DFT results

Crystal; Symmetry; Theory; Calculated Eg^dir [eV]; Density ρ [g/cm^3]; observed
K2GeO3; Cmc21; r2SCAN0; 6.18; 3.09; K2GeO3 (phase not stated): density = 3.4 g/cm³ (294.65 K)